Within DD-PBE0 on HSE06 geometries, W on Hf's site next to interstitial O in monoclinic HfO2 in P21/c (charge -1, spin 1/2, about C1 symmetry, nucleus: O with 1 W at 2.01 Å, 2 Hf at 2.14 to 2.22 Å and 1 O at 2.26 Å, part of the defect, 2.01 Å from the atom with the most spin) is found to have an a_iso(¹⁷O) of -3.47 MHz, an axial component of the ¹⁷O hyperfine tensor, (A∥ − A_iso)/2 of -6.72 MHz, an oxygen-17 quadrupole coupling constant (QCC) of -3.61 MHz and a N↑ − N↓ in the atom's Voronoi cell of 0.035 electrons.